Computed values

* Bi1 Sb1 Se1 Te2, free-standing 2D crystal, parallel bilayer, Te-on-Bi stacking: HSE06@PBE calculated E_g^dir 0.822 eV
* Ge4 S1 Se2 Te1 (space group Pm, monoclinic): rev-vdW-DF2 mean nearest-neighbor distance d_NN(Ge) 2.526 angstrom
* Hg1 Mg2 Pb1 Se4 (space group P3m1, trigonal), 3/3 SL: PET-OMAD-S (machine-learned potential) heat of formation -0.7 eV atom⁻¹
* Al1 As1 Ga1 Sb1 (space group Pm, monoclinic), 1/1 SL: PET-OMAD-S (machine-learned potential) mean atomic volume 26 A^3/atom
* Hf1 O8 Sn1 Ti1 Zr1 (space group C222, orthorhombic), 2/2 SL: DFT-PBEsol mean atomic volume 13 A^3/atom
* Ga2 Se1 Te1, free-standing 2D crystal: HSE06@PBE calculated bandgap 2.0 eV
* In1 Te1, free-standing 2D crystal, 2L, θ = 180°, Te atop In: hybrid DFT (HSE06) calculated E_g^dir 1.731 eV
* Ag3 Al3 Li2 (space group Pmmm, orthorhombic), 1/1 SL: PET-MAD-S 1.6 (machine-learned potential) heat of formation -0.2 eV atom⁻¹
* Co6 Ta1 V1 (space group Cmmm, orthorhombic), 1/1 SL: DFT-PBEsol mean bond length at the Ta site for 12-fold coordination 2.528 angstrom
* WO2, sheet, two layers, parallel, O over a hollow: DFT-PBE calculated E_g^dir 1.732 eV
* Zr3Nb3Hg2 (space group P321), 3 + 3 superlattice: DFT-PBEsol near-Fermi-level density of states (DOS, window half-width ≈ 0.4 eV) 1.018 states/eV per atom
* SiGeO4 (space group Pmma), 2 + 2 superlattice: DFT-PBEsol mean atomic volume 19 A^3/atom